Calculated properties

- clean monoclinic HfO2(001) slab, Cl atom (bonded to Al, and to 2 Hf of the surface; Cl-Al 2.26 Å, Cl-surface Hf 2.63 to 3.06 Å) of intact adsorbed AlCl3, coverage 0.95 × 10¹⁴ cm⁻²: HSE06 ΔSCF on r2SCAN+rVV10 geometries (remark: not checked against measurements; the surface is metastable, as it has a lower form; at best metastable, as a reacted form is lower) core-level Cl 2p3/2 binding-energy shift (relative to Cl bonded to Al in gaseous AlCl3) -1.95 eV
- GaN(0001), with three Cl for every four top Ga atoms, recoil ejection of Cl from the surface, kick along the outward normal to the Cl atom, which has 2 Cl-Ga bonds to the surface and lies 0.24 Å below the highest atom, 1.05 nm² cell at 0 K, one trajectory after a recoil of 4.682 eV: r2SCAN molecular dynamics (remark: the fragment may still share charge with the slab where its flight was stopped) gain in potential energy (at 10.36 fs) 0.70 eV, gain in potential energy (at 22.76 fs) 1.75 eV, gain in potential energy (at 37.51 fs) 2.60 eV, gain in potential energy (at 54.27 fs) 3.12 eV, gain in potential energy (at 71.11 fs) 3.38 eV, gain in potential energy (at 93.56 fs) 3.54 eV
- BH2F* dissociation to BH2* + F* at the (100) surface of rhodium: RPBE//rev-vdW-DF2 (remark: the path may rise further; only an estimate, as no saddle converged; further bonds break past the saddle) activation barrier from the adsorbed reactant 0.01 eV, energy of the transition state relative to the gas-phase reactant 0.05 eV
- bilayer of GaSe-type GaInS2 (S-In-Ga-S from the bottom) on SnS2 sliding from AbC AbbA to AbC BccB stacking, stacking notation starts at the bottom, capitals mark anions, common in-plane lattice imposed on the layers: optB86b-vdW (remark: not checked against measurements) lattice constant 3.696 Å, change in the electrostatic potential step (vacuum above minus below) -3.0 mV, switchable 2D polarization (half the magnitude of the change in the vertical dipole per area) 0.013 pC/m, peak interlayer shear stress (out of AbC AbbA stacking) 336 MPa
- bulk CaF2 crystal (Fm-3m), etch reaction CaF2(s) + 2 HBr(g) → CaBr2(g) + 2 HF(g): RPBE//r2SCAN+rVV10 (remark: only r2SCAN+rVV10 has a lab check's verdict) overall reaction energy per atom removed 2.68 eV
- N-site-doped InN (P63mc, [Se]/([Se]+[N]) = 6.25%, N_Se = 2.0×10²¹ cm⁻³), non-SOC calculation, ordered array of neutral impurities, host at its undoped r2SCAN lattice constants: DFT-r2SCAN (remark: not checked against measurements) Fermi level above the conduction band edge (undoped host with as many electrons in rigid bands) 2.065 eV, density of states at the Fermi level (undoped host with as many electrons in rigid bands) 3e+21 per eV per cm³
- hydroxylated wurtzite ZnO(0001) surface with a bridging OH density of 5.6 nm⁻², reaction O-H* + SiH(NMe2)3 → O-SiH(NMe2)2* + HNMe2 (first ligand exchange), surface supercell of 1.08 nm²: r2SCAN+rVV10 (remark: a more strongly bound state lies off this path; the polar slab has an unscreened field) zero-point correction to the activation barrier (from the adsorbed state) 0.05 eV, zero-point correction to the adsorption energy before reaction 0.04 eV
- cleavage of HCHO* into CH2* + O* on a D0₂₃ ZrAl3(110) slab terminated by Al: r2SCAN+rVV10//rev-vdW-DF2 (remark: not checked against measurements) reaction energy (each species adsorbed separately) -2.15 eV
- Co_i in amorphous Nb2O5, q = +2, mean over supercells: DFT-r2SCAN (remark: a learned potential made the glass) Bader charge of Co (at the start of migration) 1.42 e, net spin moment (at the start of migration) 3 μB, distance from Co to its nearest atom (at the start of migration) 1.97 Å, strain energy of the glass (at the start of migration) 1.67 eV
- cubic boron nitride, S at the N position complexed with C at the N position (S_N–C_N), charge +1, spin 1/2, about Cs symmetry, nucleus: B with 2 N at 1.52 Å, 1 C at 1.57 Å and 1 S at 1.81 Å, 1.57 Å from the atom with the most spin: DFT-HSE06 (remark: in a test radical the isotropic part was over 25% off the all-electron value) principal ¹¹B hyperfine value (smallest in size) 9.66 MHz, principal ¹¹B hyperfine value (middle in size) 10.9 MHz, principal ¹¹B hyperfine value (largest in size) 27.5 MHz, core-polarization part of the isotropic ¹¹B hyperfine coupling -3.87 MHz
- HfSSe over ZrS2 (Se, Hf and S planes from the bottom up) at the AbC AcB/AbC BaC midpoint stacking, stacking notation starts at the bottom, capitals mark anions, common in-plane lattice imposed on the layers: HSE06-D3(BJ) on r2SCAN+rVV10 geometries (remark: not checked against measurements) electrostatic potential step (vacuum above minus below) 53.9 mV
- amorphous 4:1:1 indium-gallium-zinc oxide, In atom (bonded to 5 O; to 6 O without the defect; 4.00 Å from the defect) at an O vacancy (charge 0; the missing O was bonded to 2 In, 1 Ga and 1 Zn; nearest metals Zn at 1.7 Å, Ga at 2.0 Å, In at 2.4 Å, In at 2.6 Å and Ga at 3.2 Å): DFT-r2SCAN (remark: such values missed their lab check, which had only other elements; a learned potential made the glass) quadrupole coupling C_Q of ¹¹⁵In 231 MHz, field-gradient asymmetry η 0.65
- gas-phase ligand-exchange reaction PtH(CH3)(CO)2 + SiH4 → PtH2(CO)2 + SiH3CH3: r2SCAN-D4 on a saddle from the learned potential OrbMol-v2 (remark: not checked against measurements; DFT didn't confirm this saddle) transition-state electronic energy relative to the separated reactants (singlet path, step 2 of 2) 111.6 kJ/mol
- uncoated RuO2(110) substrate, ordered monolayer of the phosphonic acid C18H39O3P (R-PO(OH)2 → RPO3H* + H*, R = octadecyl, H* on a surface anion), grafting density 5.1 molecules/nm², 2 per simulation cell: r2SCAN+rVV10 on rev-vdW-DF2 geometries (remark: not checked against measurements; r2SCAN+rVV10's magnetism here may be an artefact) work function of the uncoated surface 5.61 eV
- diffusion of the interstitial Cu along the Σ3 (111)[1-10] symmetric tilt grain boundary in rock-salt TiN: DFT-PBEsol (remark: not checked against measurements) migration barrier (along [1-10]) 0.74 eV, migration barrier (along [11-2]) 0.74 eV, migration barrier in the easiest direction minus the bulk's -0.53 eV, migration barrier in the easiest direction minus the bulk's, plus the segregation energy -0.64 eV
- an O vacancy with added 2 H near the interface of amorphous Al2O3 on amorphous In3GaZn2O8, 0.4 Å into the amorphous Al2O3 from interface 1: HISS (remark: one site in one model; one charge is only metastable; the passivant doesn't stay bonded at the defect; its depth differs with its charge; the same calculation in HSE06 missed its lab check) transition level above valence band of amorphous In3GaZn2O8 (+4/+2) 3.28 eV